DFT results

Compound & System & Functional & Remark & Thermochemical threshold energy at 0 K [eV] \\
\hline
gas-phase dissociative ionization e⁻ + Ru(EtCp) → Ru + EtCp⁺ + 2 e⁻ & - & CCSD(T)//ωB97X-D3(BJ) & not checked against measurements; some of this molecule's thresholds have a large triples correction; an atom's spin-orbit lowering may be too small; a ground state's spin is unsure & 11.44 \\
gas-phase dissociative electron attachment e⁻ + GeF4(NCMe) → GeF3(NCMe) + F⁻ & NCMe: acetonitrile & ωB97M-V//ωB97X-D3(BJ) & not checked against measurements & 1.84 \\
the gas-phase dissociative ionization e⁻ + AuI2 → AuI⁺ + I + 2 e⁻ & - & B2GP-PLYP-D3(BJ)//ωB97X-D3(BJ) & not checked against measurements & 10.99 \\
gas-phase DI channel e⁻ + SiCl$_{3}$(SH) → 2e⁻ + SiCl$_{2}$(SH)⁺ + Cl & - & CCSD(T)//ωB97X-D3(BJ) & not checked against measurements & 12.00 \\